PET-MAD-S 1.6 (machine-learned potential) run on Al2NAs [Pmn21] finished: volume = 15.4 Å³ per atom
PBE+D3(BJ) run on La4BiSb3 [Pm-3m], -1.5% uniaxial strain along [001] finished: volume = 33.9 Å³ per atom
PBEsol run on tetragonal MnFe2Ni9 [P4/mmm], +1% biaxial strain parallel to (001) finished: volume = 10.8 Å³ per atom
r2SCAN run on rhombohedral GaAl2B2N5 [R3m] finished: volume = 8.8 Å³ per atom